In the lab, C (diamond, Fd-3m) shows a smallest direct gap of 7.3 eV. We ran GW (G0W0@PBE) on carbon (No. 148) and found that its calculated E$_{g}$ (direct) is 6.026 eV.
We ran HSE06@PBE on Mo$_{2}$S$_{3}$Se (No. 156) (+1.2% shear strain between [11-20] and [0001]) and found that its calculated E$_{g}$ (direct) is 1.964 eV.
We ran HSE06@PBE on WMoO$_{6}$ (No. 99) (+1.2% biaxial strain in the (110) plane) (remark: doubtful: the cells may differ in a second way, such as a distortion that only some of them made, so their differences needn't come from the stated change) and found that its calculated E$_{g}$ (direct) is 1.426 eV.
We ran DFT (PBEsol) on Al$_{3}$InPAs$_{3}$ (No. 6) (-1.6% uniaxial strain along [001]) and found that its calculated E$_{g}$ (direct) is 1.212 eV.
We ran HSE06+D3(BJ) on CuNaO (No. 139) and found that its calculated E$_{g}$ (direct) is 2.767 eV.
Experimentally, unstrained InP (F-43m) has a band gap of 1.35 eV (300 K). We ran HSE06 hybrid DFT on indium phosphide (+1% biaxial strain in the (001) plane, other dimensions held) and found that its calculated E$_{g}$ (direct) is 0.889 eV.
We ran GLLB-SC on ZnCd$_{3}$Se$_{4}$ (No. 8) and found that its calculated E$_{g}$ (direct) is 1.434 eV.
When GeSnO$_{4}$ (No. 65) is calculated with GW (G0W0@PBE), the calculated E$_{g}$ (direct) is 2.504 eV.